First-principles data

HISS run on hafnium(IV) oxide (#29), substitutional C impurity at the O site (CO), 4-fold Hf-coordinated O site, mean distance 2.18 Å, total magnetic moment 1 μB for q = +3 and 0 μB for q = +2 (remark: it has rearranged away from the named sites; such barriers missed their lab check, and real ones can be far lower) finished: classical e⁻ capture barrier (CCD curve crossing, q_initial = +3) = 1.15 eV, electron capture barrier from Marcus theory (initial charge state +3) = 0.90 eV, E_b,p (classical, CC diagram, q = +2 before capture) = 1.03 eV, Marcus barrier for valence-band hole capture by the +2 charge state = 1.02 eV
DD-r2SCAN run on beta-gallium sesquioxide, substitutional Be impurity at the Ga site (BeGa), 4-fold O-coordinated Ga site, mean distance 1.84 Å, total magnetic moment 1 μB for q = 0 and 0 μB for q = -1 (remark: the carrier changes its orbital on the way; the host also self-traps holes; from an extrapolated curve; such barriers missed their lab check, and real ones can be far lower) finished: E_b,p (classical, CC diagram, q = -1 before capture) = 0.03 eV
r²SCAN run on beta-Si3N4 (P63/m), O on N's site next to interstitial H, on the N site with 3 Si neighbours at a mean 1.73 Å, net spin 0 μB at charge +2 and 1 μB at charge +1 (remark: one charge is never the lowest (negative U); the pair isn't bound at some charges; the carrier changes its orbital on the way; such barriers missed their lab check, and real ones can be far lower) finished: E_b,p (classical, CC diagram, q = +1 before capture) = 0.51 eV
HSE06 run on monoclinic zirconium(IV) oxide (#14), substitutional N impurity at the O site (NO), 3-fold Zr-coordinated O site, mean distance 2.09 Å, total magnetic moment 1 μB for q = +4 and 0 μB for q = +3, metastable configuration for q = +3 (remark: it has rearranged away from the named sites; one charge is never the lowest (negative U); the host also self-traps holes; from an extrapolated curve; such barriers missed their lab check, and real ones can be far lower) finished: E_b,p (classical, CC diagram, q = +3 before capture) = 0.00 eV
DD-r2SCAN run on rutile (titanium(IV) oxide), substitutional Hg impurity at the Ti site (HgTi), overall spin moment 1 μB when the defect charge is +1, 0 μB when it is 0 (remark: one charge is never the lowest (negative U); depends on the cell's size; such barriers missed their lab check, and real ones can be far lower) finished: classical e⁻ capture barrier (CCD curve crossing, q_initial = +1) = 0.80 eV, electron capture barrier from Marcus theory (initial charge state +1) = 0.79 eV
r²SCAN run on α-aluminum(III) oxide (#167), substitutional Pt impurity at the Al site (PtAl), overall spin moment 0 μB when the defect charge is +1, 1 μB when it is 0 (remark: the carrier changes its orbital on the way; from an extrapolated curve; such barriers missed their lab check, and real ones can be far lower) finished: classical e⁻ capture barrier (CCD curve crossing, q_initial = +1) = 0.87 eV
HSE06 run on quartz (silicon(IV) oxide) (#154), pair made of a substitutional F impurity at the O site and a substitutional C impurity at the O site (FO–CO), overall spin moment 1 μB when the defect charge is 0, 0 μB when it is -1 (remark: such barriers missed their lab check, and real ones can be far lower) finished: classical e⁻ capture barrier (CCD curve crossing, q_initial = 0) = 0.99 eV, electron capture barrier from Marcus theory (initial charge state 0) = 1.01 eV, Marcus barrier for valence-band hole capture by the -1 charge state = 2.25 eV
HSE06 run on zinc-blende ZnTe, substitutional Ni impurity at the Zn site (NiZn), overall spin moment 2 μB when the defect charge is 0, 1 μB when it is -1 (remark: from an extrapolated curve; such barriers missed their lab check, and real ones can be far lower) finished: E_b,p (classical, CC diagram, q = -1 before capture) = 1.11 eV
DD-r2SCAN run on cubic yttrium sesquioxide (#206), substitutional Cu impurity at the Y site (CuY), 6-fold O-coordinated Y site, mean distance 2.28 Å, total magnetic moment 1 μB for q = -1 and 0 μB for q = -2 (remark: it has rearranged away from the named sites; the host also self-traps holes; such barriers missed their lab check, and real ones can be far lower) finished: E_b,p (classical, CC diagram, q = -2 before capture) = 2.03 eV, Marcus barrier for valence-band hole capture by the -2 charge state = 1.18 eV
r²SCAN run on sinoite (disilicon dinitride oxide), substitutional Cu impurity at the Si site (CuSi), overall spin moment 3 μB when the defect charge is 0, 2 μB when it is -1 (remark: from an extrapolated curve; such barriers missed their lab check, and real ones can be far lower) finished: E_b,p (classical, CC diagram, q = -1 before capture) = 0.08 eV
HISS run on hafnium zirconate (#7), pair made of the H interstitial and a vacancy on the O sublattice (H_i–V_O), O site, 1 Hf + 2 Zr neighbours at a mean 2.11 Å, net moment 0 μB at charge +1 and 1 μB at charge 0 (remark: one charge is never the lowest (negative U); such barriers missed their lab check, and real ones can be far lower) finished: classical e⁻ capture barrier (CCD curve crossing, q_initial = +1) = 0.00 eV, electron capture barrier from Marcus theory (initial charge state +1) = 0.00 eV
HSE06 run on wurtzite aluminium nitride (#186), substitutional Ta impurity at the Al site (TaAl), overall spin moment 0 μB when the defect charge is +2, 1 μB when it is +1 (remark: from an extrapolated curve; such barriers missed their lab check, and real ones can be far lower) finished: classical e⁻ capture barrier (CCD curve crossing, q_initial = +2) = 0.80 eV
HISS run on h-boron nitride (#194), H interstitial (H_i), overall spin moment 0 μB when the defect charge is +1, 1 μB when it is 0 (remark: one charge is never the lowest (negative U); the carrier changes its orbital on the way; from an extrapolated curve; such barriers missed their lab check, and real ones can be far lower) finished: classical e⁻ capture barrier (CCD curve crossing, q_initial = +1) = 0.01 eV
DD-r2SCAN run on zinc-blende AlAs (F-43m), Al on As's site, net spin 1 μB at charge -1 and 0 μB at charge -2 (remark: the carrier changes its orbital on the way; such barriers missed their lab check, and real ones can be far lower) finished: classical e⁻ capture barrier (CCD curve crossing, q_initial = -1) = 0.09 eV, electron capture barrier from Marcus theory (initial charge state -1) = 0.09 eV, Marcus barrier for valence-band hole capture by the -2 charge state = 1.98 eV
HSE06 run on bixbyite diindium trioxide, pair made of a vacancy on the In sublattice and a substitutional Ga impurity at the In site (VIn–GaIn), In sites: CN = 6 to O, d_avg = 2.19 Å, and CN = 6 to O, d_avg = 2.19 Å, M = 0 μB (q = -1), 1 μB (q = -2), metastable at q = -1 (remark: a lower electronic state was found; one charge is never the lowest (negative U); one vibration describes it poorly; such barriers missed their lab check, and real ones can be far lower) finished: classical e⁻ capture barrier (CCD curve crossing, q_initial = -1) = 0.98 eV
r²SCAN run on wurtzite gallium mononitride (#186), pair made of a substitutional Li impurity at the Ga site and a substitutional B impurity at the Ga site (LiGa–BGa), net magnetization 1 μB (q = +1), 0 μB (q = 0), metastable geometry for q = 0 (remark: the same atoms are lower as another defect; the spin is unsure; the carrier changes its orbital on the way; such barriers missed their lab check, and real ones can be far lower) finished: classical e⁻ capture barrier (CCD curve crossing, q_initial = +1) = 0.05 eV, electron capture barrier from Marcus theory (initial charge state +1) = 0.04 eV, Marcus barrier for valence-band hole capture by the 0 charge state = 0.00 eV
DD-r2SCAN run on rutile germanium(IV) oxide (#136), substitutional N impurity at the O site (NO), overall spin moment 0 μB when the defect charge is +3, 1 μB when it is +2 (remark: it has rearranged away from the named sites; one charge is never the lowest (negative U); the same atoms are lower as another defect; a lower electronic state was found; one vibration describes it poorly; the carrier changes its orbital on the way; such barriers missed their lab check, and real ones can be far lower) finished: E_b,p (classical, CC diagram, q = +2 before capture) = 0.47 eV
HSE06 run on 4H-carborundum, pair made of a vacancy on the C sublattice and a substitutional F impurity at the C site (VC–FC), C(k) and C(k) sites, total magnetization 1 μ_B (q = +2) and 0 μ_B (q = +1), metastable structure at q = +1 (remark: from an extrapolated curve; such barriers missed their lab check, and real ones can be far lower) finished: classical e⁻ capture barrier (CCD curve crossing, q_initial = +2) = 0.88 eV
DD-r2SCAN run on zinc-blende gallium monoarsenide, pair made of a vacancy on the Ga sublattice and a substitutional Zn impurity at the Ga site (VGa–ZnGa), overall spin moment 0 μB when the defect charge is -2, 1 μB when it is -3 (remark: the same atoms are lower as another defect; the spin is unsure; a lower electronic state was found; the pair isn't bound at some charges; one vibration describes it poorly; such barriers missed their lab check, and real ones can be far lower) finished: classical e⁻ capture barrier (CCD curve crossing, q_initial = -2) = 0.01 eV
HSE06 run on diamond cubic Si (Fd-3m), Pt on Si's site next to S on Si's site, net spin 1 μB at charge -1 and 0 μB at charge -2, in a metastable form at charge -1 (remark: it has rearranged away from the named sites; one charge is never the lowest (negative U); such barriers missed their lab check, and real ones can be far lower) finished: classical e⁻ capture barrier (CCD curve crossing, q_initial = -1) = 0.49 eV, electron capture barrier from Marcus theory (initial charge state -1) = 0.87 eV, Marcus barrier for valence-band hole capture by the -2 charge state = 0.07 eV
HSE06 run on magnesium monoxide (#225), H interstitial (H_i), overall spin moment 0 μB when the defect charge is +1, 1 μB when it is 0 (remark: one charge is never the lowest (negative U); one vibration describes it poorly; from an extrapolated curve; such barriers missed their lab check, and real ones can be far lower) finished: classical e⁻ capture barrier (CCD curve crossing, q_initial = +1) = 0.51 eV, electron capture barrier from Marcus theory (initial charge state +1) = 0.38 eV
DD-r2SCAN run on hexagonal lanthanum sesquioxide (#164), substitutional Cr impurity at the La site (CrLa), overall spin moment 1 μB when the defect charge is +2, 2 μB when it is +1 (remark: such barriers missed their lab check, and real ones can be far lower) finished: classical e⁻ capture barrier (CCD curve crossing, q_initial = +2) = 2.13 eV, electron capture barrier from Marcus theory (initial charge state +2) = 2.05 eV